DFT results

| crystal | symmetry | system | functional | remark | result |
|---|---|---|---|---|---|
| P21/c monoclinic phase of Hf0.5Zr0.5O2 with Y dopants at 6.25% of cation sites and charge-neutralizing O vacancies at 1.56% of sites | - | clamped to the polar phase's (001) plane at +2% biaxial strain, in its own lowest orientation, one quasi-random Hf15Zr15Y2O63 cell | r²SCAN | not checked against measurements | shortest axis of the pseudocubic unit cell 5.168 Å; intermediate-length cell edge in the pseudocubic setting 5.175 Å; long-axis lattice parameter of the pseudocubic cell 5.384 Å |
| hydroxylated monoclinic HfO2(-111) (2.3 terminal OH nm⁻², 2.3 bridging OH nm⁻²) | - | 1.31 nm² cell | r2SCAN+rVV10 | - | E_v of the slab relative to E_vac -7.01 eV; CBM of the slab vs. vacuum -2.14 eV |
| amorphous AlOF | - | reaction Al* + 3 F* → Al vacancy + AlF3(g) at a top Al atom (originally bonded to 4 F and 2 O), in a rebuilt form of the surface, 1.39 nm² cell | rev-vdW-DF2//r2SCAN+rVV10 | not checked against measurements; one site of one small amorphous model | etch product desorption energy 4.67 eV |
| WO2Cl2 + NH3 → W(NH2O)(OH)Cl2 (addition, gas phase) | - | - | ωB97M-V//ωB97X-D3(BJ) | not checked against measurements; strong spin-orbit coupling is left out | reaction enthalpy ΔH_r (298 K) 253.4 kJ mol⁻¹; Gibbs free energy of reaction at 100 °C and 1 bar 301.7 kJ mol⁻¹; Gibbs free energy of reaction at 200 °C and 1 bar 315.0 kJ mol⁻¹; Gibbs free energy of reaction at 300 °C and 1 bar 328.2 kJ mol⁻¹; Gibbs free energy of reaction at 400 °C and 1 bar 341.2 kJ mol⁻¹ |
| AlN:Mg,O (rock salt, Mg cation fraction 8.33%, O anion fraction 8.33%) | - | stress-free, one quasi-random Al44Mg4N44O4 cell | r2SCAN+rVV10 | - | V per cation 16.63 Å^3 |
| α-cristobalite SiO2(101) terminated by 4.9 non-geminal single silanol groups per nm² | - | reaction Ta-O-H* + HfCl4 → Ta-O-HfCl3* + HCl (next cycle's ligand exchange; following O-H* + TaCl5 → O-TaCl4* + HCl and then O-TaCl4* + H2O → O-TaCl3(OH)* + HCl and then O-TaCl3(OH)* + H2O → O-TaCl2(OH)2* + HCl and then O-TaCl2(OH)2* + H2O → O-TaCl(OH)3* + HCl and then O-TaCl(OH)3* + H2O → O-Ta(OH)4* + HCl; the grafted Ta is bonded to one O and one OH of the surface), 1.63 nm² cell | rev-vdW-DF2//r2SCAN+rVV10 | not checked against measurements | adsorption energy before reaction (negative if bound) -1.80 eV; reaction energy from separated reactants to separated products -0.76 eV; energy change from the separated reactants to the separated products, at the energetically preferred site found -0.88 eV; energy of the adsorbed products relative to the separated reactants, before desorption -0.99 eV; energy needed to release the adsorbed product into the gas phase 0.23 eV |
| C(CH2CH3)CH2CH2CH2CH2 ring adsorbed on Rh(111) | - | - | RPBE//rev-vdW-DF2 | the same calculation in rev-vdW-DF2 missed its lab check | formation energy ΔE_f with respect to gaseous CH4 and H2 7.04 eV |
| gaseous SnMeCl2 | - | name: dichloro(methyl)tin | ωB97X-D3(BJ) | - | Hirshfeld partial charge on tin 0.47 e; Hirshfeld partial charge on the methyl (Me) ligand -0.03 e; q_Hirshfeld per Cl atom -0.22 e; Hirshfeld atomic spin population of tin 0.61; Hirshfeld spin population on the methyl ligand 0.20; Hirshfeld ρ_s per Cl atom 0.10 |
| a-InGaZnO4 (low density, 5.53 g/cc) | - | In atom (bonded to 6 O; 3.66 Å from the defect) at interstitial H (charge -1; as H on metal; nearest metals Ga at 1.6 Å, Zn at 2.0 Å, Ga at 2.6 Å, Zn at 3.1 Å and In at 3.2 Å) | HSE06 on r2SCAN geometries | such values missed their lab check, which had only other elements; a learned potential made the glass; usually not the lowest form at this charge | ¹¹⁵In NMR quadrupolar coupling parameter C_Q -179 MHz |
| 4H-SiC with SiO2 films on its polar faces | - | Si atom (bonded to 4 C at 1.79 to 1.92 Å; 1.8 Å from the defect's centre; 1.4 Å into the 4H-SiC from the interface at the C face (000-1) of 4H-SiC) at a C dangling bond (backed by three Si) (charge -1; 0.8 Å into the 4H-SiC from the interface at the C face (000-1) of 4H-SiC) in a stack | PBEsol ΔSCF on HSE06 geometries | atoms' shifts narrowly missed their lab check; one small model of the interface; the frozen core made Si's shifts 12% too large in test molecules | Si 2p BE shift (reference: mean peak position inside defect-free 4H-SiC) -0.93 eV; Si 2p ΔBE (initial-state part, ref. mean BE inside 4H-SiC without the defect) -1.02 eV; screening contribution to the Si 2p binding-energy shift, referenced to the average peak position inside the 4H-SiC without the defect 0.09 eV |
| reaction CuCl* → Cu* + Cl* on Al-terminated θ-CuAl2(001) precovered with 2.7 Al per nm² | - | 1.46 nm² cell | RPBE//rev-vdW-DF2 | the surface itself rearranges; an adsorbed state may be short-lived; the saddle has no imaginary mode on a rigid slab | activation energy (E_a) relative to the adsorbed reactant state 0.01 eV |
| the reaction Ru(acac)2(CO)2* → Ru(acac)(CO)2* + acac* on Ru(0001) precovered with 7.5 H per nm² | - | 1.59 nm² cell, acac: acetylacetonate | harmonic transition-state theory on r2SCAN+rVV10//rev-vdW-DF2 | the same calculation in rev-vdW-DF2 missed its lab check on clean surfaces' barriers; any barrier to entering the layer is left out; the saddle is mainly another motion than the bond's breaking; may be too fast, as any rise to the separated fragments isn't counted | log10(s_r) at 300 °C, with s_r the reactive sticking coefficient without blocking by the layer 0.0 |
| single W adatom on 3% biaxially tensile-strained Mo(110) | - | - | PBEsol | not checked against measurements | minimum activation energy for surface diffusion by hopping 0.748 eV |
| an extra Ga atom in hydrogenated amorphous silicon nitride (SiN:H) with 20% H | - | charge 0, mean over cells' lowest sites | r²SCAN | not checked against measurements; the glass is a bond-switching model; the guest binds to a flaw of the glass in some cells | E_sol (ref. bulk Ga) 1.52 eV; solution energy referenced to the isolated Ga atom -1.31 eV |
| an isolated pair of neutral Mg and Rb atoms | - | lowest electronic state found, relative to the separate atoms | scalar-relativistic LDA | not checked against measurements | pair potential V(r) at r = 1.8 Å 7.118 eV; pair potential V(r) at r = 2 Å 4.353 eV; pair potential V(r) at r = 2.2 Å 2.798 eV; pair potential V(r) at r = 2.4 Å 1.772 eV; pair potential V(r) at r = 2.6 Å 1.032 eV; pair potential V(r) at r = 2.8 Å 0.529 eV |
| the gas-phase dissociative electron attachment e⁻ + BuPO3H2 → nBu + PO(OH)2⁻ | - | parent molecule: butylphosphonic acid | r2SCAN-D4//ωB97X-D3(BJ) | not checked against measurements | 0 K thermochemical threshold energy 1.41 eV |
| 4H-silicon carbide | #186 | Ti at an interstitial site, 4H polytype, charge 0, spin 1, about Cs symmetry, nucleus: Ti with 6 C at 2.13 to 2.36 Å and 6 Si at 2.20 to 2.46 Å, part of the defect and with the most spin | PBEsol on HSE06 geometries | transition-metal guests' couplings missed their lab check; the ground state is unsure; much of the isotropic part may be the PAW potential's error; the orbital term is left out, and may be large | ⁴⁷Ti isotropic hyperfine coupling constant 13.1 MHz |
| adsorbate-free Cu2O(111) | - | reaction Cu* + Al(CH3)3(g) → [1 Al in Cu's place, with 2 CH3 adsorbed]* + Cu(CH3)(g) at a top Cu atom (originally bonded to 1 O), 1.24 nm² cell | rev-vdW-DF2//r2SCAN+rVV10 | not checked against measurements | energy change of the conversion reaction -1.51 eV |
| Si40O40N18C10H14 model of amorphous SiOCN with 11 at.% hydrogen | - | one CH4 molecule, at one cell's lowest site, centred 2.76 Å from the nearest atom of the undisturbed glass, closest contact H to H 2.38 Å, at rest | r2SCAN+rVV10 | the glass is a bond-switching model | harmonic wavenumber ν̃ of the 13th highest guest mode in a rigid glass matrix 130 cm-1; harmonic wavenumber ν̃ of the 14th highest guest mode in a rigid glass matrix 110 cm-1; harmonic wavenumber ν̃ of the 15th highest guest mode in a rigid glass matrix 80 cm-1 |
| gaseous ZnCpEt | - | name: (cyclopentadienyl)(ethyl)zinc | PBE0-D3(BJ)//ωB97X-D3(BJ) | not checked against measurements; the ion is at best metastable | AEA with rearrangement upon electron attachment -0.11 eV; VDE of the rearranged anion 0.89 eV |
| F-terminated amorphous Al2O3 (7.2 F nm⁻²) | - | Br atom (bonded to H, and to Al of the surface; donating an H bond to F) of intact adsorbed HBr, coverage 0.90 per nm² | PBEsol ΔSCF on r2SCAN+rVV10 geometries | not checked against measurements; one small patch, and a learned potential made the glass; the surface is metastable, as it has a lower form; a bond of the surface opens | Br 3d5/2 binding energy minus that of Br bonded to H in gaseous HBr -0.37 eV |
| gaseous i-C3F7I⁻ | - | doublet, anion of: heptafluoro-2-iodopropane | ωB97X-D3(BJ) | - | minimum C-F bond length 1.343 Å; greatest internuclear distance among the carbon–fluorine bonds 1.373 Å; bonded C–C distance 1.499 Å; C–I bond length 2.787 Å |
| Mo3B2 | #127 | - | r2SCAN + Boltzmann transport | this method missed its lab check | a-axis phonon-limited resistivity at 673 K 48.0 μΩ-cm; phonon-limited electrical resistivity along c at 673 K 71.3 μΩ-cm; directionally averaged electron-phonon resistivity at 673 K 53.9 μΩ-cm |
| hydroxylated rutile SnO2(110) with 4.7 terminal OH and 4.7 bridging OH per nm², with CH4 adsorbed | - | coverage 0.78 per nm², intact | HSE06-D3//r2SCAN+rVV10 | not checked against measurements; depends on the slab's thickness | adsorption energy, negative when adsorption is favourable -0.18 eV |